First-principles data

Task: estimate the transition-state theory on optB88-vdW//r2SCAN+rVV10 result for the reaction Ge-H* + SiMe3(NMe2) → Ge-SiMe3* + HNMe2 (SiMe3(NMe2) = (dimethylamino)trimethylsilane) on Si0.5Ge0.5(100)-2×1 surface with one hydrogen atom bonded to each end of every dimer (1.22 nm² cell, gas at 10 Pa) (remark: r2SCAN+rVV10 missed its lab check on sticking probabilities; one random arrangement of the alloy).
Answer: Arrhenius parameter E_a for the rate constant from the adsorbed state at 250 °C 1.01 eV, log10 k_fwd (k_fwd in s⁻¹, adsorbed reactant) at 250 °C 1.3, log k_b (base 10, backward reaction, s⁻¹) at 250 °C 1.9 and log10 of the reaction probability at 250 °C -10.6

Q: What does ωB97X-D3(BJ) give for the oxidative addition RhCl3(g) + SiH4(g) → RhH(SiH3)Cl3(g) (remark: a ground state's spin is unsure)?
A: The S(TS) − ΣS(isolated starting reactants) at 298 K and 1 bar for step 2 of 2 on the singlet path is -157.1 J/(mol K) and the vibrational zero-point term in H(TS) − H(separated reactants) for elementary step 2 of 2 along the singlet route is 7.7 kJ mol⁻¹.

Q: What does ωB97M-V//ωB97X-D3(BJ) give for gaseous PI (name: phosphorus monoiodide) (remark: not checked against measurements)?
A: The vertical ionization energy is 8.64 eV, the adiabatic IP is 8.57 eV, the vertical electron affinity (VEA) is 1.36 eV, the AEA is 1.48 eV and the vertical detachment energy (VDE) of the anion is 1.53 eV.

Task: estimate the RPBE result for the Σ27 (552)[1-10] symmetric tilt grain boundary in fcc Cu (remark: the same calculation in r2SCAN missed its lab check).
Answer: grain boundary energy 0.748 J/m2